Calculated properties

## Rh<sub>5</sub>Co<sub>2</sub>Fe<sub>13</sub> (I4/mmm), (1 0 1) surface plane
r²SCAN results
surface energy γ: 2.51 J/m^2

## FeMn<sub>2</sub>S<sub>3</sub> (I-4m2), (1 1 0) surface plane
r²SCAN results
surface energy γ: 0.75 J/m^2

## Sn<sub>2</sub>InAgAs<sub>4</sub> (I-4), (1 0 0) surface plane
r2SCAN+rVV10 results
surface energy γ: 0.68 J/m^2

## ZnCo<sub>4</sub>Mo<sub>3</sub>Ge<sub>4</sub> (I-42m), (2 1 3) surface plane, NM calculation
r2SCAN+rVV10 results
remark: may be polar
surface energy γ: 2.65 J/m^2

## ZnPd<sub>2</sub>Ni (Fm-3m), (3 0 1) surface plane
r²SCAN results
surface energy γ: 1.68 J/m^2

## ZnMn<sub>8</sub>Ti<sub>2</sub>Hf (Cm), (1 0 -1) surface plane
r²SCAN results
surface energy γ: 1.88 J/m^2

## CaTiN2 (Pmmn), (010) surface
r²SCAN results
surface energy γ: 1.28 J/m^2

## WCr<sub>2</sub>O<sub>7</sub> (Cm), (1 1 0) surface plane
r²SCAN results
remark: perhaps lowered by a distortion
surface energy γ: 0.20 J/m^2

## zinc aluminum selenide (Fd-3m), (3 1 0) surface plane
r²SCAN results
surface energy γ: 0.52 J/m^2

## CdI<sub>2</sub>Cl<sub>3</sub> (P-1), (1 0 0) surface plane
r2SCAN+rVV10 results
surface energy γ: 0.23 J/m^2

## millerite (nickel monosulfide) (R3m), (12-32) surface plane
r²SCAN results
surface energy γ: 0.65 J/m^2

## MnFeF5 (P21/c), (001) surface
r2SCAN+U results
surface energy γ: 0.45 J/m^2

## Ba<sub>8</sub>Na<sub>4</sub>IBr<sub>3</sub>O<sub>24</sub> (Pm-3m), (2 1 0) surface plane
r²SCAN results
surface energy γ: 0.86 J/m^2

## Mn<sub>3</sub>TiZrSi (P6<sub>3</sub>mc), (21-30) surface plane
r²SCAN results
surface energy γ: 2.07 J/m^2

## gallium(II) selenide (I-4), (3 1 0) surface plane
r2SCAN+rVV10 results
surface energy γ: 0.53 J/m^2

## IrCo<sub>3</sub>Zn<sub>2</sub>S<sub>8</sub> (P-43m), (1 0 0) surface plane, NM calculation
r²SCAN results
remark: may be polar
surface energy γ: 1.04 J/m^2

## (102) BaYCu₂O₅ surface (P4/mmm, tetragonal)
r²SCAN results
surface energy γ: 1.02 J/m^2

## thallium bismuth diselenide (R-3m), (0001) surface plane
r2SCAN+rVV10 results
surface energy γ: 0.34 J/m^2

## Ag2FeSbC2O4F12 (Cm), (211) surface
r2SCAN+rVV10 results
remark: may be polar
surface energy γ: 0.31 J/m^2

## FrK2As (Fm-3m), (210) surface
r²SCAN results
remark: perhaps lowered by a distortion
surface energy γ: 0.24 J/m^2

## CoW<sub>6</sub>Ti<sub>3</sub> (P4/mmm), (0 0 1) surface plane
r²SCAN results
surface energy γ: 2.58 J/m^2

## ZnHg<sub>3</sub>Te<sub>4</sub> (I-42m), (1 1 0) surface plane
r2SCAN+rVV10 results
surface energy γ: 0.30 J/m^2

## AgSbSe (P2<sub>1</sub>/c), (1 0 0) surface plane
r2SCAN+rVV10 results
surface energy γ: 0.39 J/m^2

## Co<sub>2</sub>Mn<sub>6</sub>Ti<sub>3</sub>Zr (P3m1), (01-13) surface plane
r²SCAN results
surface energy γ: 2.09 J/m^2

## Sn<sub>2</sub>BaAs<sub>2</sub> (P4<sub>2</sub>mc), (0 0 1) surface plane
r2SCAN+rVV10 results
surface energy γ: 0.63 J/m^2

## Ir<sub>9</sub>MnMo<sub>2</sub> (R-3m), (01-12) surface plane
r2SCAN+rVV10 results
surface energy γ: 3.26 J/m^2

## Rb<sub>6</sub>As<sub>2</sub>TeSe<sub>3</sub>S<sub>4</sub> (Cm), (1 1 -1) surface plane
r²SCAN results
surface energy γ: 0.22 J/m^2

## InPt<sub>4</sub>Sc<sub>3</sub> (Pmma), (1 0 0) surface plane
r²SCAN results
surface energy γ: 1.19 J/m^2

## BiAu<sub>3</sub>Pt<sub>2</sub>La<sub>3</sub> (P-62m), (30-32) surface plane
PBEsol results
surface energy γ: 0.92 J/m^2

## LuFeGe2 (Cmcm), (061) surface, no spin
PBEsol results
surface energy γ: 1.14 J/m^2

## CoLi<sub>3</sub>H<sub>6</sub> (C2/m), (1 1 0) surface plane, NM calculation
r²SCAN results
remark: may be polar
surface energy γ: 0.72 J/m^2

## Fe<sub>5</sub>Si<sub>3</sub> (P4/mmm), (1 0 3) surface plane
r²SCAN results
surface energy γ: 1.91 J/m^2